When a phosphorus atom occupying a sulfur lattice site in FeSeS (space group No. 14) (on 1 of 8 sublattice sites) is calculated with HSE06 hybrid DFT, the substitution energy is 0.63 eV.

We ran r2SCAN+D3(BJ) on an antimony atom occupying a sulfur lattice site in 1T-NbS2 (on 1 of 18 sublattice sites) and found that its substitution energy is 2.11 eV.

When Sb substituting for Sn in Ca3Ir4Sn4 (space group I-42m) (1 in 12) is calculated with DFT (PBEsol), the substitution energy is -0.18 eV.

We ran r2SCAN+D3(BJ) on a lead atom occupying an indium lattice site (site 1 of 5) in In5Ga3Te2Se6 (space group No. 1) (on 1 of 10 sublattice sites) and found that its substitution energy is 1.44 eV.

When an aluminum atom occupying a silicon lattice site (5-fold site) in SrNiSi3 (space group No. 107) (on 1 of 27 sublattice sites) is calculated with PET-OMAD-S (machine-learned potential), the substitution energy is 0.40 eV.

We ran DFT-LDA on a chlorine atom occupying a fluorine lattice site in BaCuSeF (space group No. 129) (on 1 of 8 sublattice sites) (remark: doubtful: it includes the strain energy of another functional's geometry) and found that its substitution energy is 3.07 eV.

We ran HSE06 hybrid DFT on a copper atom occupying a silver lattice site in Ba4AgIn (space group No. 123) (on 1 of 4 sublattice sites) and found that its substitution energy is 0.58 eV.

We ran r2SCAN+SOC on a gallium atom occupying a zinc lattice site in BaMgZn2Al2 (space group No. 164) (on 1 of 8 sublattice sites) (remark: doubtful: it includes the strain energy of another functional's geometry) and found that its substitution energy is -0.24 eV.

When Lu substituting for Ti in Ba2TiO4 (space group P21/c) (1 in 4) is calculated with r2SCAN+D3(BJ)-ATM (remark: doubtful: it includes the strain energy of another functional's geometry), the substitution energy is 3.64 eV.

We ran OFR2 on a silicon atom occupying an arsenic lattice site (site 2 of 2) in B5P2As2Sb (space group No. 160) (on 1 of 6 sublattice sites) and found that its substitution energy is 0.59 eV.

When an iodine atom occupying a selenium lattice site in chalcopyrite CuBSe2 (on 1 of 16 sublattice sites) is calculated with rMS-RPBEl (remark: doubtful: it includes the strain energy of another functional's geometry), the substitution energy is 2.57 eV.

We ran r2SCAN meta-GGA on an antimony atom occupying a tin lattice site (next to 3 In, 4 Ni and 2 Rh) in RhNi5In3Sn3 (space group No. 25) (on 1 of 6 sublattice sites) and found that its substitution energy is 0.18 eV.

When a selenium atom occupying a tellurium lattice site in Hf6NiTe2 (space group No. 157) (on 1 of 6 sublattice sites) is calculated with optB88-vdW (remark: doubtful: it includes the strain energy of another functional's geometry), the substitution energy is -0.69 eV.

We ran SCAN+rVV10 on Hg substituting for Zn in BaAg2Zn2 (space group I4/mmm) (1 in 10) (remark: doubtful: it includes the strain energy of another functional's geometry) and found that its substitution energy is -0.55 eV.

When a lead atom occupying a sodium lattice site (site 1 of 2) in Na2NiGaF7 (space group No. 74) (on 1 of 8 sublattice sites) is calculated with r2SCAN+rVV10 (remark: not the ground state; doubtful: it includes the strain energy of another functional's geometry), the substitution energy is 4.17 eV.

We ran HSE06 hybrid DFT on a tin atom occupying an antimony lattice site (site 3 of 4) in HgGa4Sb4Te (space group No. 160) (on 1 of 16 sublattice sites) (remark: doubtful: it includes the strain energy of another functional's geometry) and found that its substitution energy is 1.03 eV.

When a cadmium atom occupying a mercury lattice site in Ag2HgGeTe4 (space group No. 82) (on 1 of 4 sublattice sites) is calculated with BEEF-vdW (remark: doubtful: it includes the strain energy of another functional's geometry), the substitution energy is -0.78 eV.

When Ga substituting for Zn in Zn2Si3O8 (space group C2/m) (1 in 6) is calculated with DFT (PBEsol), the substitution energy is 1.55 eV.

We ran PET-OMat-S+D3(BJ) (machine-learned potential) on Al substituting for Ga (site 3 of 4) in Ga4SeS3 (space group P-6m2) (1 in 32) and found that its substitution energy is -0.46 eV.

When a lead atom occupying an indium lattice site (12-fold site) in BaPt4In6 (space group No. 187) (on 1 of 18 sublattice sites) is calculated with optB88-vdW (remark: doubtful: it includes the strain energy of another functional's geometry), the substitution energy is 0.65 eV.

When an iridium atom occupying a cobalt lattice site in MnCoGa2 (space group No. 123) (on 1 of 8 sublattice sites) is calculated with DFT (PBEsol), the substitution energy is 0.07 eV.

We ran MACE-MPA-0 (machine-learned potential) on a phosphorus atom occupying an oxygen lattice site in Li2O (space group No. 136) (on 1 of 8 sublattice sites) and found that its substitution energy is 5.76 eV.

We ran mBEEF on a lanthanum atom occupying a barium lattice site in BaCrS2 (space group No. 129) (on 1 of 8 sublattice sites) (remark: doubtful: it includes the strain energy of another functional's geometry) and found that its substitution energy is 0.45 eV.

When a sulfur atom occupying a nitrogen lattice site in Ti3TaN (space group No. 221) (on 1 of 8 sublattice sites) is calculated with HSE06 hybrid DFT, the substitution energy is 1.70 eV.

When a gold atom occupying a palladium lattice site (site 2 of 2) in BaPd3Ge (space group No. 74) (on 1 of 18 sublattice sites) is calculated with r2SCAN meta-GGA, the substitution energy is 0.21 eV.

We ran HSE06 hybrid DFT on a niobium atom occupying an indium lattice site in wolframite InTaO4 (space group No. 13) (on 1 of 4 sublattice sites) and found that its substitution energy is -1.06 eV.

We ran HSE06 hybrid DFT on a germanium atom occupying a silicon lattice site in BaRh4Si4 (space group No. 87) (on 1 of 12 sublattice sites) (remark: doubtful: it includes the strain energy of another functional's geometry) and found that its substitution energy is 0.61 eV.

We ran DFT (PBEsol) on a phosphorus atom occupying a sulfur lattice site (site 2 of 2) in Ag2In2S3Te (space group No. 5) (on 1 of 12 sublattice sites) and found that its substitution energy is 1.45 eV.

We ran HSE06 hybrid DFT on a lead atom occupying a ruthenium lattice site in RuAl2 (space group No. 139) (on 1 of 16 sublattice sites) (remark: doubtful: it includes the strain energy of another functional's geometry) and found that its substitution energy is 7.12 eV.

We ran MACE-MPA-0 (machine-learned potential) on a chlorine atom occupying a nitrogen lattice site (site 3 of 3) in Ti4Nb2CN5 (space group No. 12) (on 1 of 15 sublattice sites) and found that its substitution energy is 3.51 eV.

We ran r2SCAN+rVV10 on a manganese atom occupying a germanium lattice site in L12 Fe3Ge (on 1 of 8 sublattice sites) (remark: doubtful: the run may have ended in a false, metastable or unconverged electronic or spin state) and found that its substitution energy is 1.07 eV.

We ran MACE-MPA-0 (machine-learned potential) on Se substituting for S (site 2 of 8) in Hf4ZrS8Te2 (space group P3m1) (1 in 24) (remark: doubtful: it includes the strain energy of another functional's geometry) and found that its substitution energy is 0.28 eV.